Crystal & Space group & Method & Remark & top zone-centre optical mode [1/cm] \\
\hline
PbGa2Te4 & Cccm, No. 66 & PET-OMat-S (machine-learned potential) & without LO-TO splitting & 221 \\